{"formula": "HgZn5S2Te4", "sg": "P3m1, No. 156", "xc": "OFR2", "remark": "doubtful: it includes the strain energy of another functional's geometry", "ΔE_f [eV atom⁻¹]": -0.48}